Calculated properties

crystal, case, functional, remark, increase in potential energy at t = 25.9 fs [eV], increase in potential energy at t = 30.2 fs [eV], increase in potential energy at t = 55.7 fs [eV], increase in potential energy at t = 81.5 fs [eV], increase in potential energy at t = 84.2 fs [eV], increase in potential energy at t = 99.1 fs [eV]
bromine-terminated silicon (100) in the 2×1 reconstruction (one Br at each end of every dimer), "one impact of a neutral 50 eV Ar atom, incident at 75° from the normal, on a line that passes 1.68 Å from Br 2.1 Å above the top and 0.29 Å from Br 2.1 Å above the top, slab at 0 K, depths below the host's highest atom, negative above it", r2SCAN molecular dynamics, "one trajectory, not a mean", 0.80, 1.87, 1.43, 4.02, 4.66, 0.68